DFT results

cubic PdSi2 (space group Fm-3m, cubic) was studied in r²SCAN, where its atomic volume equals 16.0 Å³ per atom. GeMoO2 (space group R-3m) was studied in r²SCAN, where its atomic volume equals 11.8 Å³ per atom.